Simulation summary

wurtzite-derived MnGeN$_{2}$; r2SCAN and HSE06; high-frequency dielectric constant ε$_{∞}$ 5.56; ionic dielectric constant 4.50; refractive index (RI) 2.36; birefringence Δn 0.030; R (below E$_{g}$) 0.164; electronic polarisability 6.82 Å³ per formula unit
FeCr$_{2}$O$_{4}$ (I4$_{1}$/amd, No. 141), at 300 K; r2SCAN+U; κ$_{ph}$ ∥ a 19 W/m-K; κ$_{L}$ along b 19 W/m-K; lattice thermal conductivity along the c axis 19 W/m-K [measured: FeCr2O4 (chromite, Fd-3m): thermal conductivity 2.52 W/(m K) (polycrystal, 298 K)]
Sr$_{2}$Bi$_{3}$ (Pnna, No. 52); HSE06 + SOC; intrinsic S$_{aa}$(300 K) -25 μV K⁻¹; intrinsic S$_{aa}$(600 K) -41 μV K⁻¹; intrinsic S$_{aa}$(900 K) -48 μV K⁻¹; Seebeck coefficient along b at zero doping and T = 300 K -5 μV K⁻¹; Seebeck coefficient along b at zero doping and T = 600 K -9 μV K⁻¹; Seebeck coefficient along b at zero doping and T = 900 K -12 μV K⁻¹
InSiSe3 (P-31m), electrons; r2SCAN + SOC; thermoelectric power (TEP) at 900 K with doping of 1e+18 per cubic centimetre -459 μV K⁻¹; thermoelectric power (TEP) at 900 K with doping of 1e+19 per cubic centimetre -277 μV K⁻¹; thermoelectric power (TEP) at 900 K with doping of 1e+20 per cubic centimetre -168 μV K⁻¹
Ag2GaAlSe4 (I-4); r2SCAN+rVV10; mean onsite force constant of the silver atoms 50 N/m; mean onsite force constant of the gallium atoms 156 N/m; mean onsite force constant of the aluminum atoms 170 N/m; mean onsite force constant of the selenium atoms 138 N/m
Ca$_{5}$Ta$_{4}$O$_{15}$ (P$\bar{3}$c1, No. 165), at 600 K; r²SCAN; κ$_{ph}$ ∥ a 2.2 W/m-K; κ$_{L}$ along b 2.2 W/m-K; lattice thermal conductivity along the c axis 1.9 W/m-K
Co$_{2}$(OH)$_{3}$Br (C2/m, No. 12); r2SCAN+U; mean onsite force constant of the cobalt atoms 162 N/m; mean onsite force constant of the oxygen atoms 390 N/m; mean onsite force constant of the hydrogen atoms 277 N/m; mean onsite force constant of the bromine atoms 65 N/m
La$_{3}$Ta$_{2}$N$_{6}$ (I4/mmm, No. 139); PBEsol + SOC; SC gap 1.1 meV; superconducting gap spread 31 %; London length λ$_{L}$ 98 nm; coherence length ξ 43 nm; electronic specific heat coefficient γ including electron-phonon enhancement 12 mJ/(K² mol of formula units); sum of the spin-up and spin-down DOS at the Fermi energy 0.26 per eV per atom
Ta2V2C3 (C2/m); r²SCAN; highest phonon frequency ω$_{max}$ 743 cm^-1; average phonon frequency ⟨ω⟩ 402 cm^-1; Debye temperature from the mean lattice vibrational frequency 771 K; widest phononic band gap 234 cm^-1; phonon zero-point energy E$_{ZP}$ 74.8 meV atom⁻¹; specific heat at constant volume at 298 K 0.250 J/g·K
PrBr$_{3}$ (P6$_{3}$/m, No. 176); r2SCAN+rVV10; u$_{rms}$,∥c(Pr, 298 K) 0.091 Å; √⟨u_⊥c²⟩ of Pr at 298 K 0.105 Å; u$_{rms}$,∥c(Br, 298 K) 0.110 Å; √⟨u_⊥c²⟩ of Br at 298 K 0.112 Å
Sr$_{2}$NiTeO$_{6}$ (I4/m, No. 87); r2SCAN+U and HSE06; high-frequency dielectric constant ε$_{∞}$ 3.80; ionic dielectric constant 10.2; refractive index (RI) 1.95; birefringence Δn 0.016; R (below E$_{g}$) 0.104; electronic polarisability 14.3 Å³ per formula unit
Ba3Pt2ZrO9 (P63/mmc); r²SCAN; highest polar LO phonon frequency 763 cm^-1